r²SCAN run on Zr3TiO (#221) finished: shear modulus G = 74 GPa, modulus of elasticity = 190 GPa
r2SCAN+rVV10 run on CeTh3C4 (#123) finished: shear modulus G = 71 GPa, modulus of elasticity = 183 GPa
r²SCAN run on Na3ScV2O8 (#58) finished: shear modulus G = 44 GPa, modulus of elasticity = 112 GPa
r²SCAN run on Mo4N5 (#186) finished: shear modulus G = 198 GPa, modulus of elasticity = 502 GPa
r²SCAN run on K2SnCl4 (#9) finished: shear modulus G = 6 GPa, modulus of elasticity = 16 GPa
r²SCAN run on ZnIn2TiO6 (#59) finished: shear modulus G = 69 GPa, modulus of elasticity = 183 GPa
r²SCAN run on Rb2Zn2ThSeS4 (#15) finished: shear modulus G = 14 GPa, modulus of elasticity = 36 GPa
r²SCAN run on CaMgCd2Te4 (#82) finished: shear modulus G = 9 GPa, modulus of elasticity = 25 GPa
r2SCAN+rVV10 run on PbHgZn5In8Se20 (I-4) finished: shear modulus G = 19 GPa, modulus of elasticity = 49 GPa
r²SCAN run on Ba2RhPd (#164) finished: shear modulus G = 14 GPa, modulus of elasticity = 39 GPa
r2SCAN+D3 run on Rh2Pt3Bi2Sb4 (#164) finished: shear modulus G = 30 GPa, modulus of elasticity = 83 GPa
r²SCAN run on Li3CuHgZnSnSiS8 (#1) finished: shear modulus G = 21 GPa, modulus of elasticity = 56 GPa